Computed values

According to PET-OMAD-S (machine-learned potential), Nb4VCrC2N4 (space group Cm, no. 8) (under biaxial strain of +3% in the (100) plane) has a min. optical phonon freq. at Γ (imag. as negative) of 126.3 1/cm. At the HSE level, YAgGa (space group P-6m2, no. 187) shows a N(E) within ~0.4 eV of E_F of 0.363 states/eV per atom.